DFT results

r2SCAN+rVV10 run on clean (110) surface of tungsten, surface W atom (bonded to H and 10 W, and to C and Si of the adsorbate; 0.1 Å above the adsorbate-free surface's top heavy atom; one of 2 alike) beside reacted SiHMe3 (split into C3H9Si (on W) and H (on W)), surface concentration Γ = 0.88 nm⁻² (remark: other products may be lower) finished: W-H bond distance = 2.12 angstrom, shortest W–W bond length = 2.74 angstrom, maximum W–W bond length = 3.19 angstrom, surface–adsorbate W–C bond length = 2.61 angstrom, surface–adsorbate W–Si bond length = 2.77 angstrom